- layered hexagonal phase of Ga₀.₇₅Sc₀.₂₅N with a lanthanum cation fraction of 12.5%, constrained to stay flat, stress-free, one quasi-random Ga30Sc12La6N48 cell: r2SCAN+rVV10 effective coordination number of N 3.6, mean bond length of N 2.036 Å
- tetragonal (P42/nmc) ZrO₂:Nb,N with Nb at a cation-site fraction of 3.12% and N at an anion-site fraction of 1.56%, stress-free, one quasi-random Zr31NbO63N cell: r2SCAN+rVV10 effective coordination number of N 2.5, mean bond length of N 2.017 Å
- cubic rocksalt (B1) AlN with beryllium and hafnium substituting 16.7% and 16.7% of the cations, respectively, stress-free, one quasi-random Al32Be8Hf8N48 cell: r2SCAN+rVV10 effective coordination number of N 5.0, mean bond length of N 2.002 Å
- Lu-substituted wurtzite Al₀.₇₅Sc₀.₂₅N (4.17% cation-site substitution), stress-free, one quasi-random Al34Sc12Lu2N48 cell: r2SCAN+rVV10 effective coordination number of N 3.8, mean bond length of N 1.938 Å
- (Mg, Zr)-codoped w-AlN with Mg on 16.7% and Zr on 16.7% of cation sites, (0001) film at +2% biaxial strain, one quasi-random Al32Mg8Zr8N48 cell: r2SCAN+rVV10 effective coordination number of N 3.8, mean bond length of N 1.959 Å
- layered hexagonal Al₀.₇₅Sc₀.₂₅N with Ge donors on 6.25% of the cation sublattice and compensating metal-site vacancies on 2.08% of it, flat layers imposed, stress-free, one quasi-random Al32Sc12Ge3N48 cell: r2SCAN+rVV10 effective coordination number of N 4.3, mean bond length of N 1.986 Å
- zinc blende Ga0.75Sc0.25N with Lu on 2.08% of the cation sites, stress-free, one quasi-random Ga35Sc12LuN48 cell: r2SCAN+rVV10 effective coordination number of N 3.9, mean bond length of N 1.985 Å
- rock salt AlN with Li on 16.7% of the cation sites and V on 16.7% of the cation sites, stress-free, one quasi-random Al32Li8V8N48 cell: r2SCAN+rVV10 effective coordination number of N 5.6, mean bond length of N 2.010 Å